Computed values

[r2SCAN+rVV10] Ba₂ScUS₆ in P2₁/c: mean Bader basin volume (Ba) = 26.8 Å³, mean Bader basin volume (Sc) = 10.0 Å³, mean Bader basin volume (U) = 17.9 Å³, mean Bader basin volume (S) = 29.3 Å³
[DFT (r2SCAN)] YZn2Sn2 in Cmcm: mean Bader basin volume (Y) = 16.5 Å³, mean Bader basin volume (Zn) = 16.4 Å³, mean Bader basin volume (Sn) = 28.5 Å³
[r2SCAN+rVV10] BaSrS₂ in P4/mmm: mean Bader basin volume (Ba) = 26.2 Å³, mean Bader basin volume (Sr) = 20.3 Å³, mean Bader basin volume (S) = 37.0 Å³
[DFT (r2SCAN)] K₆TiF₁₂ in R3̄: mean Bader basin volume (K) = 19.6 Å³, mean Bader basin volume (Ti) = 6.5 Å³, mean Bader basin volume (F) = 17.3 Å³
[r2SCAN+rVV10] KLiAl₂I₈ in P3̄: mean Bader basin volume (K) = 27.7 Å³, mean Bader basin volume (Li) = 4.2 Å³, mean Bader basin volume (Al) = 6.8 Å³, mean Bader basin volume (I) = 52.1 Å³
[r2SCAN+rVV10] Sr₆Bi₂AsP in P2₁/c: mean Bader basin volume (Sr) = 23.5 Å³, mean Bader basin volume (Bi) = 70.4 Å³, mean Bader basin volume (As) = 48.5 Å³, mean Bader basin volume (P) = 45.3 Å³
[r2SCAN+rVV10] C16H14AuI3N2S4 in P21/m: mean Bader basin volume (N) = 10.6 Å³, mean Bader basin volume (H) = 6.4 Å³, mean Bader basin volume (Au) = 28.0 Å³, mean Bader basin volume (C) = 10.0 Å³, mean Bader basin volume (S) = 25.4 Å³, mean Bader basin volume (I) = 47.6 Å³
[DFT (r2SCAN)] Ag₅AlF₈ in I4̄: mean Bader basin volume (Ag) = 21.1 Å³, mean Bader basin volume (Al) = 3.5 Å³, mean Bader basin volume (F) = 13.9 Å³
[DFT (r2SCAN)] Y₃AuSn₃ in C2/m: mean Bader basin volume (Y) = 17.7 Å³, mean Bader basin volume (Au) = 28.2 Å³, mean Bader basin volume (Sn) = 32.8 Å³
[DFT (r2SCAN)] Mn₂PdN in Pmmn: mean Bader basin volume (Mn) = 10.2 Å³, mean Bader basin volume (Pd) = 18.2 Å³, mean Bader basin volume (N) = 10.3 Å³
[DFT (r2SCAN)] LiScNiGe in F-43m: mean Bader basin volume (Li) = 3.1 Å³, mean Bader basin volume (Sc) = 11.1 Å³, mean Bader basin volume (Ni) = 17.2 Å³, mean Bader basin volume (Ge) = 23.0 Å³
[r2SCAN+rVV10] TlTaCl₆ in C2/c: mean Bader basin volume (Tl) = 30.5 Å³, mean Bader basin volume (Ta) = 10.7 Å³, mean Bader basin volume (Cl) = 27.6 Å³
[r2SCAN+rVV10] Rb₃NaCe₂Te₆ in C2/m: mean Bader basin volume (Rb) = 30.2 Å³, mean Bader basin volume (Na) = 10.5 Å³, mean Bader basin volume (Ce) = 21.6 Å³, mean Bader basin volume (Te) = 52.6 Å³
[DFT (r2SCAN)] Rh₂FeAl in P4/mmm: mean Bader basin volume (Rh) = 18.9 Å³, mean Bader basin volume (Fe) = 10.2 Å³, mean Bader basin volume (Al) = 5.2 Å³
[DFT (r2SCAN)] TaMo6 in R-3: mean Bader basin volume (Ta) = 15.2 Å³, mean Bader basin volume (Mo) = 16.0 Å³
[r2SCAN+U] Ce6WO12 in R-3: mean Bader basin volume (Ce) = 17.5 Å³, mean Bader basin volume (W) = 10.5 Å³, mean Bader basin volume (O) = 14.5 Å³
[DFT (r2SCAN)] TlPb₂NpO₈ in Cmmm: mean Bader basin volume (Tl) = 17.0 Å³, mean Bader basin volume (Pb) = 15.4 Å³, mean Bader basin volume (Np) = 14.2 Å³, mean Bader basin volume (O) = 14.4 Å³
[DFT (r2SCAN)] TmRhIn in P6̄2m: mean Bader basin volume (Tm) = 15.7 Å³, mean Bader basin volume (Rh) = 24.3 Å³, mean Bader basin volume (In) = 21.2 Å³
[DFT (r2SCAN)] Pb4CmF11 in R3m: mean Bader basin volume (Pb) = 20.6 Å³, mean Bader basin volume (Cm) = 16.2 Å³, mean Bader basin volume (F) = 13.9 Å³
[r2SCAN+rVV10] La₄RuCl₅ in C2/m: mean Bader basin volume (La) = 24.7 Å³, mean Bader basin volume (Ru) = 34.1 Å³, mean Bader basin volume (Cl) = 31.7 Å³
[DFT (r2SCAN)] Sc₂Zr₂BiAs in I4mm: mean Bader basin volume (Sc) = 13.1 Å³, mean Bader basin volume (Zr) = 19.3 Å³, mean Bader basin volume (Bi) = 36.9 Å³, mean Bader basin volume (As) = 30.5 Å³
[DFT (r2SCAN)] Sc₅P₄S in I4/m: mean Bader basin volume (Sc) = 10.5 Å³, mean Bader basin volume (P) = 27.0 Å³, mean Bader basin volume (S) = 25.1 Å³
[DFT (r2SCAN)] U₄FeGa₁₂ in Im3̄m: mean Bader basin volume (U) = 21.4 Å³, mean Bader basin volume (Fe) = 14.0 Å³, mean Bader basin volume (Ga) = 18.0 Å³
[r2SCAN+rVV10] BaLaPdSe₃ in Cmcm: mean Bader basin volume (Ba) = 26.9 Å³, mean Bader basin volume (La) = 21.2 Å³, mean Bader basin volume (Pd) = 21.2 Å³, mean Bader basin volume (Se) = 32.1 Å³